Calculated properties

Calculations on an O atom (bonded to 1 In, 1 Ga and 1 Zn; 3.27 Å from the defect) (the lower in coupling of 2 such) at an O vacancy (charge 0; the missing O was bonded to 1 In, 1 Ga and 2 Zn; nearest metals Zn at 1.4 Å, Zn at 1.7 Å, In at 2.3 Å, Ga at 2.7 Å and Ga at 3.1 Å) in a-InGaZnO4 model prepared by cooling at 3 K/ps with HSE06 on r²SCAN geometries (remark: such values missed their lab check; a learned potential made the glass; includes a lasting rearrangement of the glass) yield a C_Q(¹⁷O) of 3.30 MHz.